First-principles data

formula & case & functional & remark & ¹⁷O quadrupolar coupling constant C_Q [MHz] & quadrupolar asymmetry \\
\hline
low-density amorphous InGaZnO$_4$ (5.53 g/cm³) & O atom (bonded to 2 In, 1 Ga and 1 Zn at 1.86 to 2.49 Å), defect-free, melt-quenched sample 1 & DFT (r2SCAN) & such values missed their lab check; a learned potential made the glass & 3.69 & 0.59 \\